Computed values

* O$_3$ on O-precovered Ru(10$\bar{1}$5) (8.9 O/nm²), A = 1.35 nm²: rev-vdW-DF2 (remark: an adsorbed state may be short-lived; it may split as it lands; the search may have missed a lower arrangement of the layer) sum of net atomic Bader charges over the adsorbate -0.63 e, adsorption-induced work function change 0.25 eV, maximum harmonic vibrational wavenumber of the adsorbate 803 cm^-1